First-principles data

Hf2YB6 in P6/mmm; r2SCAN; reflectance at 633 nm: 44 %; contrast of the reflectance between polarisations at 633 nm: 6 points